At the LAK level, V2W2Mo3 [C2/m] shows a DOS within ~0.2 eV of EF of 0.471 states/eV per atom. At the r2SCAN+rVV10 level, 1T-MnTe2 shows a DOS within ~0.2 eV of EF of 0.401 states/eV per atom, a Fermi velocity averaged over the Fermi surface of 6.241 10⁵ m/s, a spin polarization around the Fermi energy of 65.45 %, a polycrystalline shear modulus in the Voigt-Reuss-Hill approximation of 13.75 GPa, a polycrystalline Young's modulus (Hill) of 36.58 GPa and a single-crystal elastic constant C11 of 74.38 GPa. According to HLE17, TiNbNi2Zn2 [P-3m1] (+1.5% biaxial strain in the (0001) plane) has a DOS within ~0.2 eV of EF of 0.670 states/eV per atom. At the DFT-LDA level, HfAgSi2 [P4/nmm] shows a DOS within ~0.2 eV of EF of 0.409 states/eV per atom. At the GGA-PBEsol level, AgCuAu2Sn2 [Immm] (+2% uniaxial strain along [100], other dimensions held) shows a DOS within ~0.2 eV of EF of 0.335 states/eV per atom, a ΔE vs. the undeformed cell of 2.650 meV atom⁻¹ and a stress along the uniaxial loading direction (positive for tension) of 2.428 GPa. According to GGA-PBEsol, TiMnAg6 [P4/mmm] (on the lattice of TiMnPd6) has a DOS within ~0.2 eV of EF of 0.868 states/eV per atom, a spin polarization around the Fermi energy of -20.47 % and a maximum site-projected spin moment of 3.878 Bohr magnetons. According to GGA-PBEsol, ordered Mg0.5Zn0.5Pt3 [Fm-3m] has a DOS within ~0.2 eV of EF of 0.873 states/eV per atom. At the TPSS level, Y3Tl [Pm-3m] (-1.5% biaxial strain in the (111) plane) shows a DOS within ~0.2 eV of EF of 1.442 states/eV per atom, a Fermi velocity averaged over the Fermi surface of 2.320 10⁵ m/s, a ΔE vs. the undeformed cell of 4.333 meV atom⁻¹ and an average in-plane stress (tensile positive) of -1.667 GPa. At the SCAN level, IrCoNi2Al4 [I4mm] shows a DOS within ~0.2 eV of EF of 0.517 states/eV per atom. At the HSE03 level, Fe2CoPdNi4 [P4/mmm] shows a DOS within ~0.2 eV of EF of 0.309 states/eV per atom, a spin polarization around the Fermi energy of -45.72 % and a maximum site-projected spin moment of 3.545 Bohr magnetons. According to r²SCAN, U3Si [I4/mcm] (+2.4% biaxial strain in the (100) plane) has a DOS within ~0.2 eV of EF of 1.950 states/eV per atom, a ΔE vs. the undeformed cell of 20.19 meV atom⁻¹ and an average in-plane stress (tensile positive) of 6.828 GPa. At the GGA-PBEsol level, Mo3Rh [Pm-3n] (+1.5% biaxial strain in the (110) plane) shows a DOS within ~0.2 eV of EF of 1.303 states/eV per atom, a ΔE vs. the undeformed cell of 8.437 meV atom⁻¹ and an average in-plane stress (tensile positive) of 5.999 GPa. At the DFT-LDA level, Zr6RuSi2 [P-62m] shows a DOS within ~0.2 eV of EF of 1.022 states/eV per atom. According to rSCAN, ordered NiGe0.5Si0.5 [Pmc21] (remark: doubtful: the k-mesh, or the interpolation on it, may be too coarse) has a DOS within ~0.2 eV of EF of 0.280 states/eV per atom. According to DFT-LDA, Co7Pt [Fm-3m] has a DOS within ~0.2 eV of EF of 1.257 states/eV per atom, a spin polarization around the Fermi energy of -63.97 % and a maximum site-projected spin moment of 1.737 Bohr magnetons. According to PBEsol+SOC, Mn2MoS2Se4 [P3m1] has a DOS within ~0.2 eV of EF of 0.566 states/eV per atom, a maximum site-projected spin moment of 2.505 Bohr magnetons and a maximum magnitude of the site-projected orbital moment of 0.065 Bohr magnetons. At the AM05 level, Zr2PtIr3Si4 [P-4m2] shows a DOS within ~0.2 eV of EF of 0.352 states/eV per atom. At the HSEsol level, Lu2ScO2 [I4/mmm] (on the lattice of Lu2BiO2) shows a DOS within ~0.2 eV of EF of 0.837 states/eV per atom. According to GGA-PBEsol, MgSe2 [C2/c] has a DOS within ~0.2 eV of EF of 0.065 states/eV per atom, a polycrystalline shear modulus in the Voigt-Reuss-Hill approximation of 15.03 GPa, a polycrystalline Young's modulus (Hill) of 40.39 GPa, a Poisson's ratio from the Hill-averaged bulk and shear moduli of 0.344, a longitudinal acoustic velocity (polycrystalline average) of 3.886 km/s and a shear sound speed (polycrystalline) of 1.896 km/s. According to HSE12s, Hf4Fe3Co [P4/mmm] has a DOS within ~0.2 eV of EF of 0.390 states/eV per atom, a spin polarization around the Fermi energy of 17.49 % and a maximum site-projected spin moment of 2.921 Bohr magnetons. At the GGA-PBEsol level, In4SeS4 [C2/m] shows a DOS within ~0.2 eV of EF of 0.253 states/eV per atom. According to r²SCAN, TiMoCN [R3m] (on the lattice of TiZrCN) has a DOS within ~0.2 eV of EF of 0.433 states/eV per atom and a Fermi velocity averaged over the Fermi surface of 4.534 10⁵ m/s. At the MS-PBEl level, Ni4SnSb [P4mm] (+3% shear strain between [001] and [110]) shows a DOS within ~0.2 eV of EF of 0.679 states/eV per atom. According to OFR2, MgCo2BiO6 [R3] (-3% biaxial strain in the (0001) plane) has a DOS within ~0.2 eV of EF of 0.375 states/eV per atom. According to r²SCAN, Cd4SnS2Se3 [R-3m] has a DOS within ~0.2 eV of EF of 0.102 states/eV per atom. According to rSCAN, Au3In4Sn [P4mm] has a DOS within ~0.2 eV of EF of 0.326 states/eV per atom. At the r²SCAN level, MnNi5Cu2 [I4/mmm] (at 8 GPa) shows a DOS within ~0.2 eV of EF of 0.522 states/eV per atom, a spin polarization around the Fermi energy of -45.70 % and a maximum site-projected spin moment of 3.445 Bohr magnetons. At the PBEsol+D3(BJ) level, Ga2AlN2P [P3m1] shows a DOS within ~0.2 eV of EF of 0.084 states/eV per atom. At the GGA-PBEsol level, In2BP2As [Cm] shows a DOS within ~0.2 eV of EF of 0.037 states/eV per atom, a polycrystalline shear modulus in the Voigt-Reuss-Hill approximation of 41.95 GPa, a polycrystalline Young's modulus (Hill) of 107.1 GPa, a Poisson's ratio from the Hill-averaged bulk and shear moduli of 0.277, an estimated Vickers hardness (empirical correlation) of 6.335 GPa and a longitudinal acoustic velocity (polycrystalline average) of 5.181 km/s. At the optB88-vdW level, Ti5Al2C3 MAX phase (+2% biaxial strain in the (11-20) plane, other dimensions held) shows a DOS within ~0.2 eV of EF of 0.352 states/eV per atom. According to r2SCAN+D3(BJ), Ba3GeAlSn2 [Imm2] (-4.5% uniaxial strain along [100], other dimensions held) has a DOS within ~0.2 eV of EF of 0.483 states/eV per atom, a ΔE vs. the undeformed cell of 17.47 meV atom⁻¹ and a stress along the uniaxial loading direction (positive for tension) of -3.792 GPa. According to mBEEF, CaZn [Pm-3m] has a DOS within ~0.2 eV of EF of 0.665 states/eV per atom and a Fermi velocity averaged over the Fermi surface of 6.748 10⁵ m/s.